Calculated properties

We ran HSE06 hybrid DFT on an aluminum–oxygen defect pair (Al_Si–O_i) in diamond cubic Si [Fd-3m] (charge 0, spin 1/2, about Cs symmetry, nucleus: Si with 4 Si at 2.31 to 2.36 Å, 2.31 Å from the atom with the most spin) (remark: this charge is never the stable one; probably depends on the cell's size; sensitive to the k-mesh; rough, as it's sensitive to the k-mesh; the isotropic part lacks core polarization) and found that its ²⁹Si isotropic hyperfine coupling constant is -2.90 MHz and its A_dip(²⁹Si) (A∥ = A_iso + 2A_dip) is -5.28 MHz.